DFT results

According to r²SCAN, Nb5TaN6 (Imm2, No. 44) has a longest Ta–neighbour distance in the first coordination sphere of 2.223 Å. According to PBE, Ta2Se5 (Cmmm, No. 65) (at 0.5 GPa) has a longest Ta–neighbour distance in the first coordination sphere of 2.659 Å and a volumetric strain of -0.833 %. At the PBEsol level, ordered Ta1.5Nb0.5O5 (Amm2, No. 38) (+0.8% biaxial strain in the (001) plane) shows a longest Ta–neighbour distance in the first coordination sphere of 1.992 Å and an ε_⊥ (normal to the (001) plane) of -0.553 %. According to PBEsol, NbTaO5 (P21/m, No. 11) (+1.2% biaxial strain in the (001) plane) has a longest Ta–neighbour distance in the first coordination sphere of 2.135 Å and an ε_⊥ (normal to the (001) plane) of -0.769 %. At the PBE level, TaNb3N4 (Pmm2) (-1.5% uniaxial strain along [010]) shows a longest Ta–neighbour distance in the first coordination sphere of 2.253 Å and an average strain perpendicular to the loading direction of 0.272 %. According to r²SCAN, ordered Ta0.25Nb0.75P (Pmm2, No. 25) (+1.2% biaxial strain in the (010) plane) has a longest Ta–neighbour distance in the first coordination sphere of 2.549 Å and an ε_⊥ (normal to the (010) plane) of -0.944 %. At the PBE level, Ta6CAsN4 (Pm, No. 6) (+2% uniaxial strain along [100]) shows a longest Ta–neighbour distance in the first coordination sphere of 2.498 Å and an average strain perpendicular to the loading direction of -0.607 %. According to PBE, Ta2O5 (Pmmn, No. 59) (+0.75% biaxial strain in the (010) plane) has a longest Ta–neighbour distance in the first coordination sphere of 2.209 Å and an ε_⊥ (normal to the (010) plane) of -0.632 %. At the PBEsol level, NbTa2PS10 (Pmm2, No. 25) (at 1.5 GPa) (remark: doubtful: the cells may differ in a second way, such as a distortion that only some of them made, so their differences needn't come from the stated change) shows a longest Ta–neighbour distance in the first coordination sphere of 2.487 Å and a volumetric strain of -2.841 %. According to PBE, NbTaS5 (Imma, No. 74) (at 1 GPa) has a longest Ta–neighbour distance in the first coordination sphere of 2.644 Å and a volumetric strain of -1.322 %. At the PBEsol level, VTaO5 (Cm, No. 8) (+3% uniaxial strain along [100]) shows a longest Ta–neighbour distance in the first coordination sphere of 2.166 Å and an average strain perpendicular to the loading direction of -1.049 %. According to PBEsol, WTa (Cmmm, No. 65) (-3.6% biaxial strain in the (100) plane) has a longest Ta–neighbour distance in the first coordination sphere of 2.762 Å and an ε_⊥ (normal to the (100) plane) of 3.857 %. At the r²SCAN level, Ta2LiAgS6 (Cmmm, No. 65) (at 1.5 GPa) shows a longest Ta–neighbour distance in the first coordination sphere of 2.429 Å and a volumetric strain of -1.755 %. At the r²SCAN level, NbTa2TiN4 (P2/m, No. 10) (at 6 GPa) shows a longest Ta–neighbour distance in the first coordination sphere of 2.205 Å and a volumetric strain of -1.767 %. According to PBEsol, TaAlSr2O6 (C2/m, No. 12) (+1.5% uniaxial strain along [010]) has a longest Ta–neighbour distance in the first coordination sphere of 1.988 Å and an average strain perpendicular to the loading direction of -0.341 %. At the PBE level, TaLa3O7 (Cmmm, No. 65) (-0.5% biaxial strain in the (001) plane) shows a longest Ta–neighbour distance in the first coordination sphere of 2.018 Å and an ε_⊥ (normal to the (001) plane) of 0.306 %.